When diffusion of the pair of substitutional Cu and a vacancy on Ru sites along the Σ3 (111)[1-10] symmetric tilt grain boundary in CsCl-type RuAl is calculated with r²SCAN (remark: not checked against measurements), the migration barrier (along [1-10]) is 2.63 eV, the migration barrier (along [11-2]) is 2.63 eV, the migration barrier in the easiest direction minus the bulk's is 0.36 eV and the migration barrier in the easiest direction minus the bulk's, plus the segregation energy is -0.50 eV. We ran r²SCAN on Pd migration by the vacancy mechanism in NbB2 [P6/mmm] (on Nb's site, paired with a vacancy of Nb) (remark: not checked against measurements; the ideal crystal is unstable in this method; an upper bound; activation energies built on it missed their lab check) and found that its migration barrier (within the (001) plane) is 4.95 eV, its upper bound on the migration barrier (in all three dimensions) is 7.80 eV and its top of the highest hop in which the guest moves (above the lowest guest-vacancy pair) is 0.61 eV. When Cr migration by the interstitial mechanism in Ta2C [P-3m1] is calculated with optB86b-vdW on r²SCAN geometries (remark: not checked against measurements), the migration barrier (within the (001) plane) is 2.89 eV, the upper bound on the migration barrier (in all three dimensions) is 4.06 eV and the solution energy at the highest saddle (against bulk Cr) is 7.72 eV. When vacancy-mediated migration of vanadium in W2C [P-31m, trigonal] (on W's site, paired with a vacancy of W) is calculated with optB86b-vdW on r²SCAN geometries (remark: not checked against measurements; activation energies built on it missed their lab check), the migration barrier (along [001]) is 2.52 eV, the upper bound on the migration barrier (in all three dimensions) is 2.70 eV and the top of the highest hop in which the guest moves (above the lowest guest-vacancy pair) is 2.19 eV.